Simulation summary

According to TASK, a threefold-coordinated Ge site (two Ge neighbors, one O neighbor) with Cl added to its dangling bond near the Al2O3/Ge(001) boundary (0.2 Å inside the Ge from interface 2, where its bottom (001) surface meets Al2O3) (remark: one site in one model; shallow levels aren't counted; a lower structure may be missing) has a stable defect charge state q from VBM to CBM of Ge of 0.00 e.

According to HISS, oxygen vacancy near the HfO2/Ge(001) interface (0.4 Å into the amorphous HfO2 from interface 1, the upper (001) face of Ge against HfO2, at a site bonded to 2 Ge + 1 Hf) (remark: one site in one model; shallow levels aren't counted) has a stable defect charge state q from VBM to CBM of Ge of 0.00 e.

At the r²SCAN level, interstitial H near the GeO2/Ge(111) interface (2.2 Å from interface 1 in a-GeO2, bonded to 1 O for q = +1 and to 1 O for q = -1) (remark: one site in one model; shallow levels aren't counted) shows a stable defect charge state q from VBM to CBM of Ge of 1 e.

At the r²SCAN level, a regular Ge-Si bond near the SiO2/Ge(001) interface (at a depth of 0.2 Å in amorphous SiO2 from interface 2, with 2 Ge, 1 O and 1 Si nearest neighbors) (remark: one site in one model; shallow levels aren't counted; a lower state of another sort isn't counted) shows a stable defect charge state q from VBM to CBM of Ge of 0.00 e.